formula	symmetry	functional	net magnetic moment μ [μ_B/atom]
W$_3$Ag$_2$Ba$_2$O$_{12}$	#1	DFT (r2SCAN)	0.00
KBaPtSb	Ama2	DFT (PBEsol)	0.00
GaCs$_2$SbBr$_6$	#225	r²SCAN+rVV10	0.00
NaBePO4	I-4, no. 82	hybrid DFT (HSE06)	0.00
GdCo2RuB2	Cmmm	DFT (r2SCAN)	0.93
Tc$_2$MnCaO$_6$	#137	r²SCAN+U	0.00
AlSrRbF$_6$	#156	hybrid DFT (HSE06)	0.00
K2HgBr4	P21	r²SCAN+rVV10	0.00
Hf2Ni2Sn	P4/mbm	DFT (r2SCAN)	0.00
Cs2Ba8Te9	R-3m	r²SCAN+rVV10	0.00
Zr$_2$Hf$_3$Ca$_2$O$_{12}$	#2	DFT (PBE)	0.00
HfSnO4	Cmmm	hybrid DFT (HSE06)	0.00